Relaxed structures from a DFT study of the gas-phase ligand exchange WF6 + GeH4 → WHF5 + GeH3F

They can include metastable forms and fragments. Learned potentials proposed many of the starting structures.

The products' complex (6 F, 1 Ge, 4 H and 1 W atoms, singlet), relaxed in ωB97X-D3(BJ):
12
pbc="F F F"
W -0.689 -1.209 -0.264
F 0.581 -1.847 0.922
F -0.064 0.647 0.908
F -2.319 -2.103 -0.36
F -1.678 0.169 -0.998
F 0.731 -0.343 -1.187
F -0.235 -2.71 -1.248
Ge 1.106 1.898 0.306
H 0.969 2.918 1.439
H 0.55 2.385 -1.023
H 2.464 1.212 0.268
H -1.416 -1.016 1.237
